DFT results

Lu₂Pt₂Sn (P4₂/mnm, No. 136) was studied in DFT-PBE, where its net spin moment equals 0.0 μB/atom. A15 SiV₃ was studied in DFT-PBE, where its net spin moment equals 0.0 μB/atom. Be₅N₆W₂ (P3m1, No. 156) was studied in DFT-PBE, where its net spin moment equals 0.0 μB/atom. CoNi2Be7 (P4/mmm) was studied in DFT-r2SCAN (remark: the magnetic order is undecided), where its net spin moment equals 0.0 μB/atom. Within DFT-PBE, B₄MgNi₂Ti₃ (Pmmm, No. 47) is found to have a net spin moment of 0.0 μB/atom. Sr(NH3)2Cl2 (C2/m) was studied in r2SCAN+rVV10, where its net spin moment equals 0.0 μB/atom. kesterite-type Cu₂GeSe₄Zn was studied in DFT-r2SCAN, where its net spin moment equals 0.0 μB/atom. Within r2SCAN+rVV10, FeLiP (P4/nmm, No. 129) is found to have a net spin moment of 0.0 μB/atom. Li₄Rb₂Te₃ (I4/mmm, No. 139) was studied in DFT-r2SCAN, where its net spin moment equals 0.0 μB/atom. ordered MnSb₀.₅As₀.₅ (P3̄m1, No. 164) was studied in DFT-r2SCAN, where its net spin moment equals 1.9 μB/atom. BC₂NaO₆ (C2, No. 5) was studied in DFT-r2SCAN, where its net spin moment equals 0.0 μB/atom. Within DFT-r2SCAN, SrBe2(PO4)2 (P321) is found to have a net spin moment of 0.0 μB/atom. Within DFT-r2SCAN, H₂MgW₃ (C2/m, No. 12) is found to have a net spin moment of 0.0 μB/atom. AgCs₃O₂ (C2/c, No. 15) was studied in DFT-r2SCAN, where its net spin moment equals 0.0 μB/atom. Within DFT-PBEsol, NiCo2S4 (Imma) is found to have a net spin moment of 0.0 μB/atom. YAuCl6 (C2) was studied in r2SCAN+rVV10, where its net spin moment equals 0.0 μB/atom. BaNi₂S₃ (Cmcm, No. 63) was studied in DFT-r2SCAN (remark: the magnetic order is undecided), where its net spin moment equals 0.0 μB/atom. ordered Ni₂Sn₀.₅Ge₀.₅ (Pmn2₁, No. 31) was studied in DFT-r2SCAN, where its net spin moment equals 0.0 μB/atom. Ca₂Fe₃O₈ (C2, No. 5) was studied in DFT-r2SCAN, where its net spin moment equals 0.0 μB/atom. Er₂Ge₂Mg (P4/mbm, No. 127) was studied in DFT-r2SCAN (remark: 4f moments left out), where its net spin moment equals 0.0 μB/atom. Within DFT-r2SCAN, BeF₄Na₂ (Fd3̄m, No. 227) is found to have a net spin moment of 0.0 μB/atom. Within r2SCAN+rVV10, KNiO (C2/m, No. 12) is found to have a net spin moment of 0.0 μB/atom. Within DFT-r2SCAN, Al₄CePd₄ (P4/nmm, No. 129) is found to have a net spin moment of 0.0 μB/atom. Cr₂O₈RbRu (C2/m, No. 12) was studied in DFT-r2SCAN, where its net spin moment equals 0.0 μB/atom.